Tl2CdSe4 (I-4): calculated and measured properties

### Band gap
| source | value | notes |
|---|---|---|
| experiment | 0.84 eV | thiogallate type |
| G0W0 with spin-orbit coupling | 0.84 eV | calculated |
| DFT-HSE06 | 0.91 eV | calculated |
| r2SCAN+rVV10 | 0.48 eV | calculated |